HCOOH* → CHOH* + O* on Ru(101̄5) precovered with 8.9 O/nm², in-plane cell area 1.35 nm² by harmonic transition-state theory on optB88-vdW//rev-vdW-DF2 (remark: the same calculation in rev-vdW-DF2 missed its lab check on clean surfaces' barriers; the layer rearranges into a higher form than its reference, and a lower one may exist; the barrier may be too high, as the path starts above the reactants' lowest state; the search may have missed a lower arrangement of the layer) -> log10 of the reverse rate constant in s⁻¹ at 300 °C, per site at unit coverages 6.9
tetragonal MgZnSe₂ in P4̄m2, Gd substituting for Zn (Gd_Zn), alloy with ordered site occupancies by DD-RSH-CAM (remark: the carriers may be the host's own; a further charge may be stable; this method missed its lab check) -> most positive stable charge state 1 e
beta-trisilicon tetranitride, O–B defect pair (O_N–B_Si), N site type: 3 × Si at mean 1.74 Å, spin polarization 1 μB at q = -1 and 0 μB at q = -2, metastable minimum used for q = -2 by DFT-HSE06 (remark: one charge is never the lowest (negative U); the pair isn't bound at some charges; from an extrapolated curve; such barriers missed their lab check, and real ones can be far lower) -> E_b,p (classical, CC diagram, q = -2 before capture) 2.25 eV
ligand redistribution MoBr₄(g) + Al(CH₃)₃(g) → Mo(CH₃)Br₃(g) + Al(CH₃)₂Br(g) by r2SCAN-D4//ωB97X-D3(BJ) (remark: not checked against measurements) -> H(products) − H(reactants) at 298 K -47.2 kJ mol⁻¹